Computed values

## Te in place of N at the interface of Pt(311) on GaN(10-10), 2.02×10¹⁴ per cm²
HSE06 results
remark: a lone dopant may differ; an idealized interface; the same calculation in r2SCAN failed its lab check on Si and Ge
energy at the N site in bulk GaN relative to the main interface site: 5.70 eV
relative energy (substituting for N in atomic layer 3 of GaN, vs. main interface site): 3.06 eV
interface N-site substitution energy relative to the main interface site: 0.00 eV

## hafnium disilicide (010) contact to zinc-blende boron nitride (100)
r²SCAN+rVV10 with HSE06 band edges results
remark: this method failed a lab check: a barrier's change between two metals on one substrate
n-type SBH: 4.15 eV
p-type SBH: 1.65 eV

## Ir(001) on LaInO3(100) (orthorhombic perovskite structure)
r²SCAN+rVV10 with HSE06 band edges results
n-type SBH: 1.70 eV

## magnesium (0001)/scandium disilicate (110) (thortveitite structure) interface
r²SCAN+rVV10 with HSE06 band edges results
n-type SBH: 1.12 eV

## beryllium (0001)/B-terminated scandium diboride (11−21) (aluminium diboride structure) interface
r²SCAN+rVV10 results
work of interfacial separation per unit area: 3.79 J/m2
work of adhesion (limited to the metal's work of cohesion): 3.79 J/m2
contact angle θ: 26 degrees
interlayer distance at the interface: 1.35 Å

## interstitial Cl atom at the interface between C54-TiSi2(010) and the Si(001) substrate, 1.35×10¹⁴ atoms/cm²
HSE06 results
remark: another sort of site lies lower; the contact is strongly strained; this method puts another site lower; a lone dopant may differ; an idealized interface; the same calculation in r2SCAN failed its lab check
E_seg (from bulk Si): -2.10 eV
energy change on moving the dopant from bulk C54-phase TiSi2 to the interface: -3.37 eV
energy cost of moving the dopant from bulk silicon into bulk C54-phase TiSi2: 1.27 eV

## hexagonal copper(I) iodide (10-10) on an indium germanate (111) substrate
r²SCAN+rVV10 results
interface separation energy: 0.51 J/m2
shortest nearest-neighbor distance across the interface: 1.92 Å
interfacial dipole: 0.01 eV

## a-Al0.5Zr0.5O1.5N0.17/4H-SiC
r2SCAN results
remark: a learned potential made the glass
insulator density: 4.317 g/cm3
gate dielectric optical permittivity ε_opt: 3.955

## a-Mg0.8Si0.2O1.2/silicon
dielectric-dependent PBE0 results
remark: a learned potential made the glass; this method failed its lab check
calculated E_g (insulator): 6.613 eV

## Sb2Te (0001) on a calcium fluoride (111) substrate
r²SCAN+rVV10 results
shortest nearest-neighbor distance across the interface: 3.24 Å
interfacial dipole: 0.04 eV

## Mg_Ga substitutional defect at the interface between Pd(001) and GaAs(001), 0.78×10¹⁴ atoms/cm²
r2SCAN results
remark: the reference site may not be converged; an idealized interface; this method failed its lab check on Si and Ge
energy of segregation to the interface from within GaAs: -0.45 eV

## Pd on ZnS(001)
r2SCAN results
interfacial energy: 0.81 J/m2